hexagonal Sr5(AsO4)3F [P63/m] by HSE → theoretical E_g^dir 6.13 eV